Simulation summary

underdense amorphous InGaZnO4 of density 4.75 g/cm³, O atom (bonded to 1 In, 1 Ga and 1 Zn; 3.54 Å from the defect) at interstitial H (charge -1; as H on metal; nearest metals Ga at 1.6 Å, Zn at 2.1 Å, Ga at 3.2 Å, Zn at 3.4 Å and In at 3.7 Å); LAK on r2SCAN geometries (remark: such values missed their lab check; a learned potential made the glass; usually not the lowest form at this charge); nuclear quadrupole coupling constant C_Q of ¹⁷O: 4.22 MHz
α-cristobalite SiO2(101) surface with 2.4 OSi(CH3)3 and 2.4 OH groups per nm², C atom (in C2H4O2; bonded to 2 O and C, and to C of the surface) of reacted acetic acid (turned into C3H7O2 (with CH3 from the slab, on Si)), adsorbed at a surface density of 0.61 × 10¹⁴ per cm²; HSE06 ΔSCF on r2SCAN+rVV10 geometries (remark: its lab check passed, but had no case like this; one of several forms of this termination; other products may be lower); EB(C 1s) (adsorbate-free surface E_vac = 0, calibrated to one experimental line): 293.17 eV